{"formula": "PbRu3O8", "sg": "C2/m", "case": "-3% uniaxial strain along [001]", "xc": "MACE-MPA-0 (machine-learned potential)", "energy relative to the unstrained cell [meV/atom]": 2.997, "uniaxial stress, positive in tension [GPa]": -2.572}
{"formula": "Cd₂AsCl", "sg": "P3m1, no. 156", "case": "(0001) plane strained biaxially by +1.2%", "xc": "PW91", "energy relative to the unstrained cell [meV/atom]": 1.805, "mean in-plane stress, positive in tension [GPa]": 0.884}
{"formula": "GeSi₂N₄", "sg": "Pm, no. 6", "case": "(001) plane strained biaxially by +0.8%", "xc": "PET-MAD-S 1.6 (machine-learned potential)", "energy relative to the unstrained cell [meV/atom]": 1.907, "mean in-plane stress, positive in tension [GPa]": 3.368}
{"formula": "Pb₃S₂Se", "sg": "P3̄m1, no. 164", "case": "(0001) plane strained biaxially by -1%", "xc": "DFT-PBEsol", "energy relative to the unstrained cell [meV/atom]": 1.391, "mean in-plane stress, positive in tension [GPa]": -0.811}
{"formula": "TiMo₃CN₃", "sg": "P3m1, no. 156", "case": "(112̄0) plane strained biaxially by -1.5%", "xc": "SevenNet-0 (machine-learned potential)", "energy relative to the unstrained cell [meV/atom]": 7.750, "mean in-plane stress, positive in tension [GPa]": -8.000}
{"formula": "MnSiN₂ (manganese silicon nitride)", "sg": "Pna2₁, no. 33", "case": "biaxially strained by +3.6% in the (001) plane, cell otherwise fixed", "xc": "DFT-PBEsol", "remark": "doubtful", "energy relative to the unstrained cell [meV/atom]": 31.79}
{"formula": "LaBi₃O₈", "sg": "Cm, no. 8", "case": "(100) plane strained biaxially by +3%", "xc": "MACE-MPA-0 (machine-learned potential)", "energy relative to the unstrained cell [meV/atom]": 13.99, "mean in-plane stress, positive in tension [GPa]": 4.326}
{"formula": "ordered GeS₀.₅Se₀.₅", "case": "2D sheet, in-plane uniaxial ε = +0.5%, ⊥ shortest lattice translation", "xc": "CHGNet 0.3.0 (machine-learned potential)", "remark": "doubtful: it relaxed to a cell whose proportions differ from the given one's by over 8%", "energy relative to the unstrained cell [meV/atom]": 0.041, "uniaxial stress, positive in tension [N/m]": 0.038}
{"formula": "CoCuAl₃", "sg": "I4mm, no. 107", "case": "(001) plane strained biaxially by +2%", "xc": "CHGNet 0.3.0 (machine-learned potential)", "energy relative to the unstrained cell [meV/atom]": 2.102, "mean in-plane stress, positive in tension [GPa]": 1.292}
{"formula": "SnGe", "sg": "R3m", "case": "+1% biaxial strain in the (0001) plane", "xc": "MACE-MPA-0 (machine-learned potential)", "energy relative to the unstrained cell [meV/atom]": 1.369, "mean in-plane stress, positive in tension [GPa]": 0.727}
{"formula": "Cs₄LiAgV₂O₈", "sg": "Cm, no. 8", "case": "+3% axial strain in the [100] direction", "xc": "MACE-MPA-0 (machine-learned potential)", "energy relative to the unstrained cell [meV/atom]": 0.786, "uniaxial stress, positive in tension [GPa]": 0.411}
{"formula": "TiPtSi", "sg": "Pnma, no. 62", "case": "(001) plane strained biaxially by -4.5%", "xc": "DFT-PBEsol", "energy relative to the unstrained cell [meV/atom]": 70.84, "mean in-plane stress, positive in tension [GPa]": -18.50}
{"formula": "InGaAlP₃", "sg": "P3m1, no. 156", "case": "[11̄00], [0001] shear strain component = +2.4%", "xc": "GFN1-xTB (tight binding)", "energy relative to the unstrained cell [meV/atom]": 1.202, "shear stress [GPa]": 0.701}
{"formula": "β-tridymite SiO2", "sg": "P63/mmc", "case": "+1.6% uniaxial strain along [0001], other dimensions held", "xc": "RPBE", "energy relative to the unstrained cell [meV/atom]": 3.298, "uniaxial stress, positive in tension [GPa]": 3.668}
{"formula": "ordered Ga₀.₂₅Al₀.₇₅As", "sg": "Amm2, no. 38", "case": "(100) plane strained biaxially by -1.2%", "xc": "PET-MAD-S 1.6 (machine-learned potential)", "energy relative to the unstrained cell [meV/atom]": 2.998, "mean in-plane stress, positive in tension [GPa]": -1.762}
{"formula": "TaNbSe8", "sg": "P422", "case": "-2.25% biaxial strain in the (001) plane, other dimensions held", "xc": "PET-OMAD-S (machine-learned potential)", "energy relative to the unstrained cell [meV/atom]": 9.824, "mean in-plane stress, positive in tension [GPa]": -3.396}
{"formula": "ordered Sn₀.₁₂₅Ge₀.₇₅Si₀.₁₂₅", "sg": "P3m1, no. 156", "case": "+3% [0001] uniaxial strain, lateral dimensions fixed", "xc": "PET-MAD-S 1.6 (machine-learned potential)", "energy relative to the unstrained cell [meV/atom]": 8.512, "uniaxial stress, positive in tension [GPa]": 3.650}
{"formula": "SnSi₅Ge₆", "sg": "P3m1, no. 156", "case": "(0001) plane strained biaxially by +1.5%", "xc": "PET-OMat-S (machine-learned potential)", "energy relative to the unstrained cell [meV/atom]": 4.885, "mean in-plane stress, positive in tension [GPa]": 2.188}
{"formula": "ordered Na₀.₅Li₀.₅CrF₄", "sg": "Immm, no. 71", "case": "(100) plane strained biaxially by +2.4%", "xc": "revPBE", "remark": "doubtful: it includes the strain energy of another functional's geometry", "energy relative to the unstrained cell [meV/atom]": -4.338}
{"formula": "In₂AlAsSb₂", "sg": "P3m1, no. 156", "case": "(0001) plane strained biaxially by +3%", "xc": "PET-OMat-S (machine-learned potential)", "energy relative to the unstrained cell [meV/atom]": 15.89, "mean in-plane stress, positive in tension [GPa]": 2.545}
{"formula": "Sc2AlN3", "sg": "I4/mmm", "case": "-1.2% biaxial strain in the (110) plane", "xc": "PET-OMat-S+D3(BJ) (machine-learned potential)", "energy relative to the unstrained cell [meV/atom]": 4.608, "mean in-plane stress, positive in tension [GPa]": -6.098}
{"formula": "thiospinel CoNi₂S₄", "sg": "Fd3̄m, no. 227", "case": "(100) plane strained biaxially by -1%", "xc": "PET-MAD-S 1.6 (machine-learned potential)", "energy relative to the unstrained cell [meV/atom]": 1.842, "mean in-plane stress, positive in tension [GPa]": -2.091}
{"formula": "Ruddlesden–Popper bilayer strontium ruthenate", "sg": "I4/mmm, no. 139", "case": "(100) plane strained biaxially by -1.5%", "xc": "PET-OMat-S (machine-learned potential)", "energy relative to the unstrained cell [meV/atom]": 4.847, "mean in-plane stress, positive in tension [GPa]": -3.969}
{"formula": "InSb (indium antimonide)", "case": "+2.4% [111] uniaxial strain, lateral dimensions fixed", "xc": "DFT-PBE", "energy relative to the unstrained cell [meV/atom]": 4.474, "uniaxial stress, positive in tension [GPa]": 1.628}